DFT results

bare Ru(0001), reaction AlH3(NMe3) → AlH2(NMe3)* + H* (AlH3(NMe3) = trihydrido(trimethylamine)aluminium) at a full inhibitor layer of aniline (bound by aniline → C6H6N* + ½ H2; 1.9 per nm²), less one molecule per cell,, 1.57 nm² cell, gas at 10 Pa / transition-state theory on rev-vdW-DF2//r²SCAN+rVV10 (remark: not checked against measurements; assumes that the H is carried off; with estimated vibrations) / log₁₀ of the net reaction rate per surface site (s⁻¹) at 150 °C, side reactions ignored 4.4 / log₁₀ of the net reaction rate per surface site (s⁻¹) at 250 °C, side reactions ignored 4.4 / log₁₀ of the net reaction rate per surface site (s⁻¹) at 350 °C, side reactions ignored 4.3
(100) 180° DW in polar Pca21-phase ZrO₂, with the tetragonal pattern kept and the polar layers in register, under +1% biaxial strain normal to the polar axis / HSE06 on r²SCAN+rVV10 geometries (remark: not checked against measurements) / σDW 141.6 mJ/m² / Eb for whole-wall migration by one step, oxygen staying within its cation tetrahedron 80.0 mJ/m²
glassy Si₄O₅N₂, one H2O molecule, lowest-energy solute site in one amorphous cell, centred 2.36 Å from the nearest atom of the solute-free host, minimum solute–host separation r(H–O) = 1.34 Å / r²SCAN on r²SCAN+rVV10 geometries (remark: not checked against measurements; a learned potential made the glass; bonds of the glass change; for the intact gas, which may also react with the glass) / dissolution energy (referenced to the free gas, negative if favorable) -0.93 eV
wurtzite ZnO in P63mc, Si on Zn's site, charge +2, no free-carrier scattering, 1e20 defects/cm³, averaged over directions / HSE06 (partly with r²SCAN force constants) + T-matrix and Boltzmann transport (remark: the same calculation in r2SCAN missed its lab check on dopants that give free carriers; the defect's scattering is probably a little low) / decrease in the lattice contribution to the thermal conductivity at room temperature 30 % / extra thermal resistivity at room temperature 7.9 m K/kW
cyclo[CCH₂CHCHCHCHCHCH]* on Al-terminated θ-CuAl₂(001) / r²SCAN+rVV10//rev-vdW-DF2 (remark: the same calculation in rev-vdW-DF2 missed its lab check) / E_f (vs. CH₄(g), H₂(g)) 9.76 eV
gas-phase reaction YCp3(NH3) → YCp3 + NH3 / PBE0-D3(BJ) / r(Y-N), leaving ligand, reactant geometry 2.497 Å / sum of Wiberg-Mayer bond orders to the leaving ligand 0.37 / compliance-based force constant of the bond that breaks 70 N/m / net Bader charge on the leaving group in the reactant 0.05 e / unrelaxed electronic dissociation energy 95 kJ mol⁻¹
gaseous GaBr3(NHMe2), name: tribromo(dimethylamine)gallium / binary-encounter-Bethe (BEB) theory on Hartree-Fock orbitals with an ωB97M-V threshold (remark: not checked against measurements) / maximum total electron-impact ionization cross section 21.6 Å² / electron impact energy at maximum σ_ion 68 eV
reaction Ti(N(CH3)2)4(g) + 2 SiH2I2(g) → TiSi2(s) + 4 CH3NCH2(g) + 2 H2(g) + 4 HI(g) / rev-vdW-DF2 (remark: this method missed its lab check, putting depositions too far uphill) / E_elec(products) − E_elec(reactants) 7.21 eV / thermodynamic driving force as ΔG of reaction at 200 °C, each gas at 1 bar 1.93 eV / thermodynamic driving force as ΔG of reaction at 300 °C, each gas at 1 bar 1.00 eV / thermodynamic driving force as ΔG of reaction at 400 °C, each gas at 1 bar 0.07 eV